{"compound": "α-GaN", "system": "interstitial N, charge +2, C1 but nearly Cs symmetry, local vibrational mode: the 2nd highest of 3, mostly of atoms other than the defect's N, in a phonon gap", "method": "r2SCAN", "share of the mode's kinetic energy (on an N 1.19 Å from the defect's N)": 0.77}